Simulation summary

Q: What does harmonic transition-state theory on rev-vdW-DF2 give for the reaction RuH2(PF3)4* → RuH2(PF3)3* + PF3* on Al-terminated RuAl(100) precovered with 13.6 H per nm² (1.61 nm² cell) (remark: this method missed its lab check on clean surfaces' barriers; an adsorbed state may be short-lived; it may split as it lands; only an estimate, as no saddle converged; may be too fast, as any rise to the separated fragments isn't counted)?
A: The log10 of the forward rate constant in s⁻¹ at 200 °C is 9.5, the log10 of the forward rate constant in s⁻¹ at 300 °C is 10.4 and the log10 of the forward rate constant in s⁻¹ at 400 °C is 11.0.

Task: estimate the harmonic transition-state theory on rev-vdW-DF2 result for CO* elimination from Ir(acac)(CO)2* to Ir(acac)(CO)* on Ir(111) precovered by 11.2 Al per nm² (1.61 nm² cell, acac: acetylacetonate) (remark: this method missed its lab check on clean surfaces' barriers; the surface itself rearranges; a bond is so stretched that an adsorbate may be little more than its pieces; the layer rearranges into a higher form than its reference, and a lower one may exist; it may split as it lands; the search may have missed a lower arrangement of the layer; a lower path, on which other bonds change too, may exist; DFT didn't follow the whole path; may be too fast, as any rise to the separated fragments isn't counted).
Answer: log10 of the forward rate constant in s⁻¹ at 200 °C 5.8, log10 of the forward rate constant in s⁻¹ at 300 °C 7.1 and log10 of the forward rate constant in s⁻¹ at 400 °C 7.9